Computed values

With r2SCAN+rVV10, we obtain for the reaction O-Ta(OEt)4* + H2O → O-Ta(OH)(OEt)3* + EtOH (co-reactant's ligand exchange; following O-H* + Ta(OEt)5 → O-Ta(OEt)4* + EtOH; the grafted Ta is bonded to one O and one OH of the surface) on (101) surface of α-cristobalite SiO2 with 4.9 Q³ silanols per nm² (1.63 nm² cell) (remark: this method missed its lab check on barriers) an activation energy from the adsorbed state of 0.32 eV, an energy of the transition state with respect to the infinitely separated reactants of -0.57 eV and a reverse energy barrier from the product state before desorption of 0.04 eV.